Simulation summary

the gas-phase ion-pair formation e⁻ + iPrCpH → C8H11⁺ (SMILES C[C](C)C1=CC=CC1) + H⁻ + e⁻ (parent molecule: 1-isopropylcyclopentadiene) was studied in r2SCAN-D4//ωB97X-D3(BJ) (remark: not checked against measurements), where its reaction threshold energy from thermochemistry at 0 K equals 8.61 eV. A C atom (in C2H6N; bonded to 3 H and N; one of 2 alike) of the adsorbed product of the step SiMe3* → SiMe2* + Me* (earlier: SiMe3(NMe2) dissociates at its bond to NMe2) on pristine iridium (111) substrate (θ = 0.98 nm⁻²) was studied in PBEsol ΔSCF on r2SCAN+rVV10 geometries (remark: not checked against measurements; the product may have lower forms), where its C 1s BE shift from C attached to 3 H and one N in TMSDMA vapor, after addition of the adsorbate-free substrate's work function equals -0.59 eV. Within HSE06 ΔSCF on r2SCAN+rVV10 geometries, an N atom (in C6H18HfN3OZn; bonded to 2 C, Zn and Hf) of the adsorbed product of the step Zn-O-H* + Hf(NMe2)4 → Zn-O-Hf(NMe2)3* + HNMe2 (earlier: ZnMe2 binds at O-H and loses Me as CH4, then H2O replaces the grafted group's Me with OH, releasing CH4) on α-cristobalite SiO2(101) with 4.9 single silanols per nm² (coverage 0.61 per nm²) (remark: not checked against measurements; the product may have lower forms) is found to have a N 1s XPS chemical shift vs. N bonded to 2 C and one Hf in gaseous tetrakis(dimethylamido)hafnium of 1.40 eV. Within transition-state theory with Eckart tunneling on ωB97M-V//ωB97X-D3(BJ), the gas-phase reaction between SiH$_2$I$_2$ and SiH$_3$ yielding SiH$_2$I and SiH$_3$I by abstraction is found to have a log10 k at 100 °C (high-pressure limit, k in cm³ molecule⁻¹ s⁻¹) of -17.4, a log10 k at 200 °C (high-pressure limit, k in cm³ molecule⁻¹ s⁻¹) of -16.6, a log10 k at 300 °C (high-pressure limit, k in cm³ molecule⁻¹ s⁻¹) of -16.0 and a log10 k at 400 °C (high-pressure limit, k in cm³ molecule⁻¹ s⁻¹) of -15.6.